| compound | space group | case | theory | remark | result |
|---|---|---|---|---|---|
| CoSi | P213 | I migration by the interstitial mechanism, at rest I takes a site of Si and pushes that atom out | r2SCAN+rVV10 on rescaled r2SCAN geometries | not checked against measurements; the small cell strains the interstitial, raising its energy; the small cell strains the saddle, raising its energy | 3D migration energy barrier Em without zero-point correction 2.73 eV; migration energy Em for three-dimensional diffusion including r2SCAN ZPE 2.73 eV |
| initially bare ZrN(100), after adsorbing 14.3 H per nm² | - | 0.84 nm² cell | r2SCAN+rVV10 | a rebuilt layer, which a real surface needn't reach | pre-modification mean Bader charge, lifted surface N bonded to 3 added H -1.93 e; final mean Bader charge on lifted surface N with 3 bonds to added H -1.19 e |
| H in the Σ = 5 (210) symmetric tilt boundary of fcc Al, tilt axis [001] | - | interstitial, 2.8 solute atoms per nm² | r2SCAN + Landauer transport | this method missed its lab check on pure metals' clean boundaries; may not be converged | change in specific resistance relative to the clean grain boundary 0.048 fΩ m²; specific resistance 0.485 fΩ m²; average electron reflection coefficient 40.7 %; Landauer conductance divided by cross-sectional area 0.8382 ×10¹⁵ S/m² |
| AbA BcB-stacked Janus bilayer MoSSe (S-Mo-Se/Se-Mo-S) | - | under a vertical pressure of 1 GPa, sites lettered from the bottom, anions in capitals | r2SCAN+rVV10 | not checked against measurements | valence band edge Ev at the zone centre relative to the vacuum above the top surface -6.017 eV; layer-projected weight of the valence band maximum (VBM) on layer 1 from the bottom 44 %; layer-projected weight of the valence band maximum (VBM) on layer 2 from the bottom 56 %; conduction band edge at K with respect to the vacuum level above the slab -4.627 eV; layer-resolved CBM weight (layer 1, numbered bottom to top) 100 %; layer-resolved CBM weight (layer 2, numbered bottom to top) 0.00 % |
| GaP | F-43m | interstitial Zn at the P core of the 30° Shockley partial, Burgers vector 1/6⟨112⟩, line along ⟨110⟩, glide plane (111), core structure: glide set, with its core atoms paired along the line, one defect per 15.4 Å of line | dielectric-dependent r2SCAN hybrid on r2SCAN geometries | the same calculation in r2SCAN missed its lab check in Si | binding energy to the dislocation (positive = attractive) for a mid-gap Fermi level, charge state 0 at the core and +2 in the bulk 2.75 eV |
| MoNBr2* + H* → MoNBr* + HBr* on the Mo/N-terminated β-Mo2N(001) surface | - | - | r2SCAN+rVV10//rev-vdW-DF2 | this method puts whole depositions too far uphill | reaction energy relative to isolated adsorbed species, without coadsorbate interactions 1.85 eV |
| wurtzite BeO | P6_3mc | vacancy–F defect pair (V_{O}–F_{O}), in its lowest form at each charge | DD-r2SCAN | not checked against measurements | P_min (q = 0), lowest principal value of the elastic dipole tensor Pij (P > 0 for expansion) -3.2 eV; P2 (q = 0), elastic dipole tensor eigenvalue with P1 ≤ P2 ≤ P3 (positive for expansion) 0.1 eV; elastic dipole tensor, max. principal value (q = 0, > 0 for expansion) 10.9 eV |
| Si(100)-(2×1) with two H atoms per dimer, one at each end | - | Mn atom (in C5H5Mn; bonded to 5 C, and to Si of the surface) of the adsorbed product of the step Si-H* + MnCp2 → Si-Mn(C5H5)* + CpH, coverage 0.85 per nm² | r2SCAN ΔSCF on r2SCAN+rVV10 geometries | not checked against measurements; the product may have lower forms; about the mean of a spin-split line; less sure for a transition metal in a compound | initial-state part of the Mn 2p3/2 shift (relative to Mn bonded to 8 C in gaseous Mn(MeCp)(CO)3) 0.26 eV |
| Mn substituting for Al at the coincidence interface of RuAl(110) with N-terminated TiN(111) | - | substituting for Al 3.0 Å from the interface plane, one solute atom per 1.64 nm², matched at 13:21 surface cells, rotated by 11.3°, TiN strained by 1.7% and -1.2% | r2SCAN | not checked against measurements; an idealized interface, with no sites tried inside the TiN | segregation energy relative to a substitutional site in bulk RuAl (negative = favorable segregation) -0.12 eV |
| TiAl3 | I4/mmm | Br trapped at a vacancy of Al, the lowest of the inequivalent Al sites, Br next to 4 Ti and 8 Al, including the vacancy's formation, Br taken from Br2 gas, removed Al referred to the pure element | r2SCAN | not checked against measurements | heat of solution without zero-point correction 1.98 eV; ZPE-corrected solution energy 2.00 eV |
| amorphous oxide with a metal composition of In:Ga:Zn = 3:1:1 | - | Zn atom (bonded to 4 O; 4.00 Å from the defect) at an O vacancy holding two H (charge +2; as one H on metal and a hydroxyl; the missing O was bonded to 4 In; nearest metals In at 2.1 Å, In at 2.5 Å, In at 2.6 Å, In at 3.1 Å and In at 3.7 Å) | HSE06 on r2SCAN geometries | such values missed their lab check; a learned potential made the glass | ⁶⁷Zn quadrupolar coupling constant C_Q 20.2 MHz |
| organosilicate glass (SiCOH) with CH3/Si = 1/3 (Si30C10O55H30 model) | - | reaction Si-CH3 + HBr → Si-Br + CH4 of one molecule with one Si-CH3 bond, at one 1.83 Å bond picked as typical, with the attacked Si bonded to 3 O and 1 C, and the leaving C to 3 H and 1 Si at angles of 109°, 111° and 112° to the bond | r2SCAN+rVV10 | this method missed its lab check on reaction energies; the glass is a bond-switching model | energy of reaction (referenced to the free gas and pristine glass, with the byproduct desorbed to the gas phase, negative when favorable) -0.91 eV |
| indium zinc oxide (amorphous, 1 In per 1 Zn) | - | O atom (neighbours Zn at 1.96 Å (which has 4 O), Zn at 1.98 Å (4 O), In at 2.09 Å (5 O), In at 2.28 Å (6 O)), defect-free, quenched sample 7, 1 eV broadening, energy scale calibrated to ZnO's measured peak | LAK with a full core hole on r2SCAN geometries | such values missed their lab check; a learned potential made the glass | leading-edge position of the O K-edge XAS at σ_abs = 0.25 Mb 531.87 eV; spectral centroid Ec of the oxygen K-edge absorption in the range 528 to 548 eV 538.40 eV; O K-edge XAS peak position (1st of 3 peaks) 533.7 eV; photon energy of O K-edge absorption peak 2 of 3 537.2 eV; O K-edge XANES peak position (peak 3 of 3) 543.3 eV |
| α-cristobalite SiO2(101) at a hydroxyl coverage of 4.9 nm⁻² (one OH per silanol Si) | - | reaction Si-O-H* + Ti(OMe)4 → Si-O-Ti(OMe)3* + MeOH (next cycle's ligand exchange; following O-H* + SiCl4 → O-SiCl3* + HCl and then O-SiCl3* + H2O → O-SiCl2(OH)* + HCl and then O-SiCl2(OH)* + H2O → O-SiCl(OH)2* + HCl and then O-SiCl(OH)2* + H2O → O-Si(OH)3* + HCl; the grafted Si is bonded to one O of the surface), 1.63 nm² cell | transition-state theory on HSE06-D3(BJ)//r2SCAN+rVV10 with a ωB97M-V cluster correction | r2SCAN+rVV10 missed its lab check on barriers; the products lie above the transition state | log_10 k(100 °C) for barrier crossing by the adsorbed reactant (k in s⁻¹) 10.4; log_10 k(200 °C) for barrier crossing by the adsorbed reactant (k in s⁻¹) 11.0; log_10 k(300 °C) for barrier crossing by the adsorbed reactant (k in s⁻¹) 11.3; log_10 k(400 °C) for barrier crossing by the adsorbed reactant (k in s⁻¹) 11.6 |
| orthorhombic Ni2Si | Pnma | V_Si–S complex | r2SCAN+rVV10 on rescaled r2SCAN geometries | not checked against measurements; the small cell strains the interstitial, raising its energy | log10 of the vacancy concentration per host atom required to trap 50% of the S at 100 °C -65.6; log10 of the vacancy concentration per host atom required to trap 50% of the S at 400 °C -36.6; log10 of the vacancy concentration per host atom required to trap 50% of the S at 800 °C -23.1 |
| interstitial H in amorphous In-Sc oxide (In:Sc = 5:1) | - | charge -1, with H bonded to In at 1.80 Å, In at 2.34 Å, and 2.68 Å from the nearest O | r2SCAN | a learned potential made the glass; this method's wavenumbers just missed their lab check | largest harmonic wavenumber of the hydrogen vibrations 1515 cm-1; q_Bader(H) -0.42 e |
| amorphous In-Ga oxide (In:Ga = 1:2) | - | O atom (neighbours Ga at 1.86 Å (which has 4 O), Ga at 1.93 Å (4 O), Ga at 2.00 Å (5 O)), defect-free, quenched sample 6, 1 eV broadening, energy scale calibrated to ZnO's measured peak | r2SCAN with a full core hole | not checked against measurements; a learned potential made the glass | O K-edge absorption cross section at the 1st of 3 peaks 1.50 Mb; O K-edge absorption cross section at the 2nd of 3 peaks 0.86 Mb; O K-edge absorption cross section at the 3rd of 3 peaks 0.55 Mb |
| step in which adsorbed Ir(CH2CHCH2)(CO)3 and adsorbed H react to give adsorbed Ir(CO)3 and adsorbed CH3CHCH2 on Ir(100) | - | - | harmonic transition-state theory on r2SCAN+rVV10//rev-vdW-DF2 | the same calculation in rev-vdW-DF2 missed its lab check on barriers; only an estimate, as no saddle converged | log10 of the forward rate constant in site⁻¹ s⁻¹ at 200 °C and unit coverages 5.8; log10 of the forward rate constant in site⁻¹ s⁻¹ at 300 °C and unit coverages 7.0; log10 of the forward rate constant in site⁻¹ s⁻¹ at 400 °C and unit coverages 7.9; log10 of the site-normalized backward rate constant in s⁻¹ at unit coverages, 300 °C 8.1 |
| amorphous As2Se3 | - | one CO2 molecule | PBE0-D3(BJ) on r2SCAN+rVV10 geometries | not checked against measurements; a learned potential made the glass | E_sol (most stable site, vs. free gas, < 0 if bound, median of 5 cells) -0.28 eV |
| amorphous ZnSnO3 | - | reaction Zn-O + HF → Zn-F + H-O of one molecule with one Zn-O bond, at one 1.99 Å bond picked as typical, with the attacked Zn bonded to 4 O, and the leaving O to 4 Zn at angles of 90°, 109° and 113° to the bond | PBE0-D3(BJ) on r2SCAN+rVV10 geometries | a learned potential made the glass | computed band gap at Γ of the host cell before the molecule is added 3.16 eV |
| cubic PtAl2 | Fm-3m | Sc substituting for Pt (Sc_{Pt}), rich limits set by the pure elements or spontaneous vacancies, ignoring other compounds | optB86b-vdW on r2SCAN geometries | not checked against measurements | heat of solution of bulk scandium at the Pt-rich limit 4.00 eV; heat of solution of bulk scandium at the Al-rich limit 1.34 eV |
| Mn segregant at the Ta-terminated Ir(111)/WC-type TaN(0001) coincidence interface | - | substituting on the most compressed Ir site, one solute atom per 1.02 nm², matched at 16:13 surface cells, rotated by 13.9°, TaN strained by 2.7% and 2.7% | r2SCAN | not checked against measurements; an idealized interface, with no sites tried inside the TaN | energy of the segregated solute minus that of the solute on a substitutional site in bulk Ir 0.00 eV |
| anation of [CoI(H2O)5]⁺ by I⁻ to yield [CoI2(H2O)4] and H2O in aqueous medium | - | - | r2SCAN-D4/SMD//B3LYP-D4 with no outer waters | the same calculation in ωB97M-V/SMD missed its lab check; the method's mean absolute error on like measurements is 10.1 log units | decadic logarithm of the complexation constant at 25 °C 1.2 |
| gas-phase abstraction reaction of SiH2I2 with GeH3 to give SiH2I and GeH3I | - | - | PW6B95-D3(BJ)//ωB97X-D3(BJ) | the same calculation in ωB97M-V missed its lab check on activation energies; the saddle lies below the separated products | activation enthalpy at 298 K relative to the separated reactants on the doublet surface 10.0 kJ mol⁻¹ |
| ordered Hf0.5Zr0.5O2 | P-1 | interstitial Co atom (Co_{i}), an ordered alloy | r2SCAN with HSE06 band edges | a lower state may be missing | zero-phonon transition energy for hole capture by the q = +1 defect 3.02 eV; reorganisation energy λ for hole capture by a centre of charge +1 1.12 eV; avg. phonon energy (h⁺ capture at q = +1) 61 meV; HR factor S, lower limit (h⁺ capture, charge state +1) 18.4; classical NMP hole-capture barrier (initial charge state +1) 0.80 eV; free-to-bound emission linewidth at 300 K (hole capture in charge state +1) 0.68 eV |
| gas-phase ion-pair formation e⁻ + Zr(NMe2)3(SMe) → Zr(NMe2)3⁺ + SMe⁻ + e⁻ | - | - | B2GP-PLYP-D3(BJ)//ωB97X-D3(BJ) | not checked against measurements | minimum energy thermochemically required for the reaction at 0 K 7.29 eV |
| rocksalt PbS | - | K substituting for Pb (K_{Pb}), with the pure elements as reservoirs | rev-vdW-DF2 with HSE06 band edges | not checked against measurements | formation energy ΔEf with the Fermi level at the center of the bandgap -1.37 eV; preferred defect charge q with the electron chemical potential at mid-gap -1 e |
| Nb at the Σ13 (31-40)[0001] symmetric tilt grain boundary in hcp Ru | - | substituting for Ru 2.2 Å from the boundary plane, one solute atom per 0.83 nm² | r2SCAN | this method missed its lab check | energy of the segregated solute minus that of the solute on a substitutional site in bulk Ru -0.48 eV |
| gas-phase abstraction Rh(EtCp)(CO)2 + H → Rh(cyclo[C(CH2CH2)CHCHCHCH])(CO)2 + H2 | - | - | PW6B95-D3(BJ)//ωB97X-D3(BJ) | the same calculation in ωB97M-V missed its lab check on transition metals' reaction enthalpies | enthalpy of reaction at 298 K -10.3 kJ mol⁻¹ |
| one N atom replacing one O atom in amorphous Ga-Zn oxide (Ga:Zn atomic ratio 1:2) | - | at an O site originally bonded to Ga at 1.85 Å, Zn at 2.01 Å, Zn at 2.01 Å, Zn at 2.10 Å, Fermi level at the conduction band minimum, against ½N2 and ½O2 | HISS | a learned potential made the glass; not checked against measurements, and a related check on crystals missed; one site in one model; may include the glass's own relaxation | ΔEf (charge +1) 7.01 eV; ΔEf (charge -1) 2.87 eV |
| hexagonal TaN | P-62m | interstitial P atom (P_{i}), P takes a site of N and pushes that atom out, under 1 bar of P2, if no compound forms | PBEsol on rescaled r2SCAN geometries | not checked against measurements; the small cell strains the interstitial, raising its energy | log10 of the equilibrium concentration of dissolved P in atoms per host atom at 100 °C -53.5; log10 of the equilibrium concentration of dissolved P in atoms per host atom at 400 °C -31.8; log10 of the equilibrium concentration of dissolved P in atoms per host atom at 800 °C -21.7 |
| NH4⁺-assisted cleavage by F⁻ of the Ge–Si bond in a GeH(SiH3)2-SiH3 cluster representing SiGe in water | - | 3 further explicit waters, etchant at 1 mol/L, its parts already together, direct path with no adduct | LC-ωPBE-D3(BJ)/SMD//B3LYP-D4 | this method missed its lab check; the change with temperature is unreliable; ωB97M-V's barriers for Ge and SiGe are far above those from measured etch rates | lg(k/s⁻¹) per bond from Eyring theory at 80 °C and c(preassociated etchant) = 1 mol/L -16.9 |